First-principles data

Compound, Symmetry, System, Method, Remark, Result, measured
CuBaSF, "P4/nmm, #129", -, r²SCAN, -, energy of formation -2.28 eV/atom, -
In3Mg5, "Fmmm, #69", "(111) surface plane, terminated by a half layer of In, with Mg, In and Mg beneath", r²SCAN, -, outer atoms move out from slab middle (In) -0.20 Å, -
CsOH, "Pnma, #62", sulfur-for-oxygen substitution (S_O), r2SCAN with HSE06 band edges, further charges may be stable, zero phonon line (electron capture at charge +2) 3.98 eV; relaxation energy (electron capture at charge +2) 2.46 eV; mean phonon energy (electron capture at charge +2) 47 meV; lower bound on the Huang Rhys factor (electron capture at charge +2) 52.3; classical barrier to nonradiative capture (electron capture at charge +2) 0.24 eV; emission peak if radiative (electron capture at charge +2) 1.52 eV, -
LaRhCoGe2, "I4/mmm, #139", substitutionally disordered alloy, r²SCAN, -, energy of formation -0.75 eV/atom, -
wurtzite ZnO, -, silicon–vacancy defect pair (Si_Zn–V_O), HSE06, -, net spin moment (charge +2) 0 μB, -
rutile SnO2, "P42/mnm, #136", nitrogen–tantalum defect pair (N_O–Ta_Sn), HSE06, -, metastable transition level above valence band (+5/+4) 0.36 eV; metastable transition level below conduction band (+5/+4) 2.48 eV; metastable transition level above valence band (+4/+3) 0.49 eV; metastable transition level below conduction band (+4/+3) 2.35 eV; metastable transition level above valence band (+3/+2) 0.69 eV; metastable transition level below conduction band (+3/+2) 2.15 eV, -
Zn10LaSr, "Pmmm, #47", "(010) surface plane, terminated by a half layer of Zn, with SrZn3 beneath", r²SCAN, -, work function 3.79 eV, -
InGdBa3S6, "R-3c, #167", "(05-54) surface plane, S-terminated, with S and S beneath", r2SCAN+rVV10, -, calculated gap at face 2.04 eV, -
Cd8Te7Se, "F-43m, #216", "interstitial hydrogen (H_i), Δμ at the growth limit of lowest defect ΔH_f", r2SCAN+rVV10 with HSE06 band edges, -, formation energy with Fermi level at valence band top (charge +1) 0.97 eV; formation energy with Fermi level at valence band top (charge -1) 3.17 eV, -
BS, R-3m, -, r2SCAN+rVV10, -, layer thickness between outermost nuclei 3.37 Å; layer strain when freed 0.0 %; layer spacing in the crystal 6.81 Å; shortest contact between layers 3.87 Å, -
ULi4O5, "I4/m, #87", "sulfur-for-oxygen substitution (S_O), Wyckoff site 8h, x = 0.09, y = 0.71, z = 0, growth conditions giving the lowest defect formation energy", r2SCAN with HSE06 band edges, -, formation energy with Fermi level in mid gap 1.57 eV, -
Pt5Ga3, Cmmm, "(010) surface, ending in Ga over 2 Pt", r²SCAN, -, work function 4.56 eV, -
K2SbF5, "Cmcm, #63", "(130) surface plane, terminated by 2 F, with KSb beneath", r²SCAN, -, tensile surface stress averaged over directions 0.0 N/m, -
GaAgSiSe4, "I-4, #82", silicon vacancy (V_Si), r2SCAN+rVV10 with HSE06 band edges, further charges may be stable, transition level above valence band (-1/-2) 1.58 eV; transition level below conduction band (-1/-2) 1.06 eV; transition level above valence band (-2/-3) 2.00 eV; transition level below conduction band (-2/-3) 0.64 eV; transition level above valence band (-3/-4) 2.45 eV; transition level below conduction band (-3/-4) 0.19 eV, -
ZrHfO4, "Pc, #7", "fluorine–strontium defect pair (F_O–Sr_Hf), modeled as an ordered alloy", r²SCAN, the host may rearrange around F_O–Sr_Hf(+2); the host may rearrange around Sr_Hf(+1), binding energy (positive if they attract) (F_O(+1) + Sr_Hf(+1) → F_O–Sr_Hf(+2)) 0.43 eV, -
C6H2Cl4InN2S4, "Cmcm, #63", "(010) surface plane, terminated by 2 N, with 4 S and 2 Cl beneath", r2SCAN+rVV10, -, outer atoms move out from slab middle (N) 0.11 Å, -
Sb4Se3S3, "Pmc21, #26", "(011) surface plane, S-terminated, with S beneath, from the bulk band edges", r2SCAN+rVV10, -, electron affinity 4.86 eV, -
weberite-type La3TaO7, Cmcm, "(001) surface, ending in La2O3 over 2 O, from the bulk band edges", HSE06, -, electron affinity -0.14 eV, -
ZnSeO4·H2O, C2/c, "(010) surface, ending in 2 O over 2 H", r²SCAN, -, filled surface states above valence top 0.56 eV; tensile surface stress averaged over directions 1.5 N/m, -
h-BN, "P63/mmc, #194", magnesium–vacancy defect pair (Mg_B–V_B), PBE0, Mg_B–v_B(0) can rearrange into a lower defect; Mg_B–v_B(0) has rearranged away from the named sites; Mg_B–v_B(-1) has rearranged away from the named sites; Mg_B–v_B can rearrange into a lower defect, transition level above valence band (0/-1) 2.41 eV, -
Zr5Al4, P63/mcm, "(0001) surface, ending in Zr3Al3 over Zr2Al and, on the other side, ending in Zr2Al over Zr3Al3", r²SCAN, -, mean surface energy 1.93 J/m²; mean tensile surface stress averaged over directions 1.6 N/m, -
YAgTe2, P-421m, "(100) surface, ending in Te over YAg", r2SCAN+rVV10, -, surface energy 0.62 J/m2, -
MoTmO4F, "C2/m, #12", "oxygen vacancy (V_O), on the 8j site with fractional coordinates 0.21, 0.31, 0.16", r2SCAN with HSE06 band edges, further charges may be stable; 4f levels left out, transition level above valence band (+2/+1) 3.37 eV; transition level below conduction band (+2/+1) 1.85 eV; transition level above valence band (+1/0) 4.73 eV; transition level below conduction band (+1/0) 0.49 eV; transition level above valence band (0/-1) 5.04 eV; transition level below conduction band (0/-1) 0.18 eV, -
hexagonal-diamond Ge, "P63/mmc, #194", substitutional arsenic atom (As_Ge), HSE06, further charges may be stable, transition level above valence band (+1/0) 0.39 eV; transition level below conduction band (+1/0) 0.00 eV, "Ge (Fd-3m): defect level below the conduction band 0.013 eV (for As, shallow donor); Ge (diamond, Fd-3m): defect level below the conduction band 0.013 eV (for As, donor)"
CdZnSe2, R3m, "Co on Zn's site, in the growth that favours it most", r2SCAN+rVV10 with HSE06 band edges, -, formation energy with Fermi level in mid gap 0.13 eV, -
Sn5W8O22, P63/m, -, r²SCAN, -, nearest neighbours (W–O) 1.81 Å; nearest neighbours (Sn–O) 2.11 Å, -
wurtzite ZnS, P63mc, "neutral S vacancy, S-rich", r²SCAN, -, defect formation energy 4.07 eV, -
AlTbSr2Se5, "Cmc21, #36", zirconium-for-terbium substitution (Zr_Tb), r2SCAN+rVV10 with HSE06 band edges, further charges may be stable, zero phonon line (hole capture at charge 0) 1.77 eV; relaxation energy (hole capture at charge 0) 0.34 eV; mean phonon energy (hole capture at charge 0) 22 meV; lower bound on the Huang Rhys factor (hole capture at charge 0) 15.0; classical barrier to nonradiative capture (hole capture at charge 0) 1.52 eV; emission peak if radiative (hole capture at charge 0) 1.43 eV, -
BaSr2MgSi2O8, P-3m1, Ba vacancy, r2SCAN with HSE06 band edges, further charges may be stable, transition level above valence band (-1/-2) 1.71 eV; transition level below conduction band (-1/-2) 4.95 eV, -
La2CP, "P1, #1", "(010) surface plane, P-terminated, with 2 La and CP beneath and, on the other side, terminated by 2 La, with CP beneath", r²SCAN, -, mean surface energy 0.90 J/m²; mean tensile surface stress averaged over directions 0.7 N/m, -
IrPr2NaO6, "P21/c, #14", "(001) surface plane, terminated by 2 O, with NaIr beneath, from the bulk band edges", HSE06, 4f levels left out, electron affinity 4.18 eV, -
CaLiP3O9, "P-1, #2", "neutral calcium vacancy (V_Ca), Ca-rich limit", r²SCAN, -, defect formation energy 12.90 eV, -